* Ti2IrB2 (P4/mbm): DFT (r2SCAN) ε2 at 3 eV excluding the intraband (Drude) term 23, ε2 at 5 eV excluding the intraband (Drude) term 11
* NaGd2F7 (R-3m): DFT (r2SCAN) number of electrons in occupied 5d states per Gd atom 0.9, occupied Gd 5d band centre relative to the VBM -2.70 eV, number of electrons in occupied 4f states per Gd atom 7.1, occupied Gd 4f band centre relative to the VBM -1.06 eV, number of electrons in occupied 2p states per F atom 5.6, occupied F 2p band centre relative to the VBM -1.80 eV
* FePd4Au (Pmmm): DFT (r2SCAN) magnetic moment 0.71 μB per atom
* BaCu2In (R-3m): DFT (r2SCAN) L* (CIELAB colour) 80, CIELAB red-green coordinate a* -1, color parameter b* 21, chroma (C*ab) 21
* CsUNpO6 (Imma): hybrid DFT (HSE06) computed direct band gap 2.97 eV
* CsPbCuS2 (P2/c): r2SCAN+rVV10 number of electrons in occupied 5p states per Cs atom 6.0, occupied Cs 5p band centre relative to the VBM -8.48 eV, number of electrons in occupied 6s states per Pb atom 1.9, occupied Pb 6s band centre relative to the VBM -7.41 eV, number of electrons in occupied 6p states per Pb atom 1.7, number of electrons in occupied 3d states per Cu atom 9.7
* C30H18N4 (P-1): hybrid DFT (HSE06) computed direct band gap 1.16 eV, computed band gap in the presence of spin-orbit coupling 1.15 eV
* CaPd2SnSb (P4/nmm): DFT (r2SCAN) principal component of the electric field gradient at the antimony site 1.45 ×10²¹ V/m², EFG asymmetry parameter η at the Sb site 0.00, absolute value of the nuclear quadrupole coupling constant of antimony 19.1 MHz, frequency of the uppermost Sb NQR line 5.72 MHz